{"formula": "TiNbTe4", "sg": "C2/m", "xc": "r2SCAN+D4", "shear modulus [GPa]": 21, "Young's modulus [GPa]": 51}
{"formula": "KCa2Ta3O10", "sg": "P21/m", "xc": "DFT (r2SCAN)", "shear modulus [GPa]": 50, "Young's modulus [GPa]": 127}
{"formula": "La2OTe2", "sg": "Ibam", "xc": "DFT (r2SCAN)", "shear modulus [GPa]": 24, "Young's modulus [GPa]": 64}
{"formula": "Re2MnOsIr4", "sg": "Pmma", "xc": "DFT (r2SCAN)", "shear modulus [GPa]": 187, "Young's modulus [GPa]": 472}
{"formula": "TiO2 (titanium dioxide)", "sg": "I4/mmm", "xc": "r2SCAN+U", "shear modulus [GPa]": 62, "Young's modulus [GPa]": 169, "experiment": "TiO2 (phase not stated): shear modulus 113.54 GPa (single crystal, 298 K), Young's modulus 290 GPa (ceramic)"}
{"formula": "Fe2Au", "sg": "I4/mmm", "xc": "DFT (r2SCAN)", "shear modulus [GPa]": 47, "Young's modulus [GPa]": 128}
{"formula": "Sr3LaAl8", "sg": "Cmcm", "xc": "DFT (r2SCAN)", "shear modulus [GPa]": 37, "Young's modulus [GPa]": 89}
{"formula": "Ag4PbMg13In2Te20", "sg": "I-4", "xc": "r2SCAN+rVV10", "shear modulus [GPa]": 12, "Young's modulus [GPa]": 34}
{"formula": "Nd3MnSi5", "sg": "P-62m", "xc": "DFT (r2SCAN)", "shear modulus [GPa]": 67, "Young's modulus [GPa]": 161}
{"formula": "Ac3GeSe2", "sg": "Immm", "xc": "DFT (r2SCAN)", "shear modulus [GPa]": 35, "Young's modulus [GPa]": 87}
{"formula": "CeHfO4", "sg": "C2/c", "xc": "DFT (r2SCAN)", "shear modulus [GPa]": 69.7, "Young's modulus [GPa]": 181}
{"formula": "MnGe (manganese monogermanide)", "sg": "P63/mmc", "xc": "DFT (r2SCAN)", "shear modulus [GPa]": 42, "Young's modulus [GPa]": 110}
{"formula": "YHf4N6", "sg": "Cmcm", "xc": "DFT (r2SCAN)", "shear modulus [GPa]": 141, "Young's modulus [GPa]": 350}
{"formula": "LaSi2", "sg": "P6/mmm", "xc": "DFT (r2SCAN)", "shear modulus [GPa]": 23, "Young's modulus [GPa]": 64}
{"formula": "NaTi2N3", "sg": "P-3m1", "xc": "DFT (r2SCAN)", "shear modulus [GPa]": 109, "Young's modulus [GPa]": 268}
{"formula": "ThPS", "sg": "P4/nmm", "xc": "r2SCAN+rVV10", "shear modulus [GPa]": 53, "Young's modulus [GPa]": 138}
{"formula": "Cu2MgGeO4", "sg": "Pc", "xc": "DFT (r2SCAN)", "shear modulus [GPa]": 29, "Young's modulus [GPa]": 79}
{"formula": "Cu31Zn6Ga14", "sg": "R3m", "xc": "DFT (r2SCAN)", "shear modulus [GPa]": 67, "Young's modulus [GPa]": 173}
{"formula": "Ru2AlGeSi", "sg": "P4/mmm", "xc": "DFT (r2SCAN)", "shear modulus [GPa]": 112, "Young's modulus [GPa]": 281}
{"formula": "Ba2Ca2Cu2Ga2O6SeS", "sg": "Pmma", "xc": "DFT (r2SCAN)", "shear modulus [GPa]": 52, "Young's modulus [GPa]": 132}
{"formula": "Mg3IrO6", "sg": "Ia-3", "xc": "DFT (r2SCAN)", "shear modulus [GPa]": 79, "Young's modulus [GPa]": 200}
{"formula": "In7AlP8", "sg": "F-43m", "xc": "r2SCAN+rVV10", "shear modulus [GPa]": 35, "Young's modulus [GPa]": 92}
{"formula": "Sc17Co15", "sg": "Fm-3m", "xc": "DFT (r2SCAN)", "shear modulus [GPa]": 59, "Young's modulus [GPa]": 146}
{"formula": "Mg9Zn2As4Te5", "sg": "I-4m2", "xc": "r2SCAN+rVV10", "shear modulus [GPa]": 18, "Young's modulus [GPa]": 49}